1. Tl2Ni3Se4 in Fmmm: SevenNet-0 (machine-learned potential) (remark: doubtful: it relaxed to a cell whose proportions differ from the given one's by over 8%) formation enthalpy -0.33 eV atom⁻¹
2. Pd8Cu in I4/mmm: HSE06 hybrid DFT formation enthalpy -0.07 eV atom⁻¹
3. CaLuSeS in P4mm: DFT (PBEsol) formation enthalpy -1.93 eV atom⁻¹
4. SrCuO2 in Cmmm: HSE06 hybrid DFT formation enthalpy -1.59 eV atom⁻¹
5. Na2HgSnSe4 in I-42m: DFT (PBEsol) formation enthalpy -0.61 eV atom⁻¹
6. TiPd2Ag4 in C2/m: r2SCAN meta-GGA formation enthalpy -0.17 eV atom⁻¹
7. Ta2V3Rh in R-3m: r²SCAN+D3(BJ)-ATM formation enthalpy -0.29 eV atom⁻¹
8. GeTeSe in P-3m1: DFT-LDA (remark: doubtful: it includes the strain energy of another functional's geometry) formation enthalpy -0.04 eV atom⁻¹
9. CaLaIrAu in Amm2: DFT-LDA (remark: doubtful: it includes the strain energy of another functional's geometry) formation enthalpy -0.66 eV atom⁻¹
10. Re3S2Se2Te2 in P3m1: r²SCAN+D3(BJ) formation enthalpy -0.08 eV atom⁻¹
11. Mo2VTe6 in C2/m: rev-vdW-DF2 formation enthalpy -0.21 eV atom⁻¹
12. Cu2ZnSnSTe3 in Cm: MACE-MPA-0 (machine-learned potential) formation enthalpy -0.29 eV atom⁻¹
13. WPdTe3Se in P3m1: vdW-DF3-opt2 formation enthalpy 0.00 eV atom⁻¹
14. Nb4Fe2NiPtSn4 in I-4: HSE06 hybrid DFT formation enthalpy -0.18 eV atom⁻¹
15. Sr2Co2CP2 in C2/m: PET-OMat-S (machine-learned potential) formation enthalpy -0.60 eV atom⁻¹
16. Mg2PbZn2Te5 in I-4m2: revTPSS (remark: doubtful: it includes the strain energy of another functional's geometry) formation enthalpy -0.49 eV atom⁻¹